Hf adatom on a free-standing 1T-SnS₂ monolayer with a nearest-neighbour S divacancy across the layer, one vacancy in the top and one in the bottom face by rev-vdW-DF2 on r2SCAN+rVV10 geometries (remark: not checked against measurements; a trap on the path costs more to leave) -> trans-sheet penetration energy barrier measured from the as-landed position 1.40 eV